- Zr3Ni4Si4 (space group Immm): PBEsol density of states within about 0.4 eV of the Fermi energy 0.415 states/eV per atom
- Rh3Cu (space group I4/mmm), (100)-oriented surface, 3.7 Å thick: HSE03 density of states within about 0.2 eV of the Fermi energy 1.108 states/eV per atom
- Nb2Ru (space group Fmmm): LDA volume per atom 16 Å^3/atom
- ZrPd6Bi (space group P4/mmm), neutral Bi-on-Zr antisite defect, pure-element reservoirs, 32-atom supercell: HSE06 (remark: doubtful: it includes the strain energy of another functional's geometry) E_form 2.6 eV